Simulation summary

crystal & system & theory & remark & result \\
\hline
amorphous InGaZnO_x (In/Ga/Zn molar ratio 2/3/1) & O atom (bonded to 1 In and 2 Ga; 2.82 Å from the defect) at interstitial H (charge -1; as H on metal; nearest metals Ga at 1.6 Å, In at 1.9 Å, Ga at 2.9 Å, In at 3.3 Å and Ga at 3.4 Å) & LAK on r²SCAN geometries & such values missed their lab check; a learned potential made the glass; usually not the lowest form at this charge; includes a lasting rearrangement of the glass & ¹⁷O quadrupolar coupling constant C_Q 4.16 MHz \\
amorphous InGaZnO_x (In/Ga/Zn molar ratio 1/3/6) & O atom (bonded to 1 Ga and 3 Zn; 3.27 Å from the defect) at interstitial H (charge -1; as H on metal; nearest metals Zn at 1.6 Å, Zn at 1.7 Å, Zn at 2.9 Å, Zn at 3.1 Å and Zn at 3.2 Å) & LAK on r²SCAN geometries & such values missed their lab check; a learned potential made the glass; usually not the lowest form at this charge; includes a lasting rearrangement of the glass & ¹⁷O quadrupolar coupling constant C_Q -1.73 MHz \\
amorphous In-Zn oxide (In:Zn = 2:1) & O atom (bonded to 3 In and 1 Zn; to 4 In without the defect; 3.03 Å from the defect) at an O vacancy (charge +2; the missing O was bonded to 4 In; nearest metals In at 2.4 Å, In at 2.4 Å, In at 2.7 Å, In at 2.9 Å and Zn at 3.6 Å) & DFT-r2SCAN & such values missed their lab check; a learned potential made the glass & ¹⁷O quadrupolar coupling constant C_Q -2.76 MHz; η (EFG) 0.82 \\
a-InGaO (In:Ga = 1:5) & O atom (bonded to 1 In and 2 Ga; 2.92 Å from the defect) at an O vacancy (charge +2; the missing O was bonded to 1 In and 2 Ga; nearest metals Ga at 2.1 Å, Ga at 2.3 Å, In at 2.4 Å, Ga at 3.1 Å and Ga at 3.2 Å) & LAK on r²SCAN geometries & such values missed their lab check; a learned potential made the glass; includes a lasting rearrangement of the glass; the sign means little, as η is near 1 & ¹⁷O quadrupolar coupling constant C_Q 5.16 MHz \\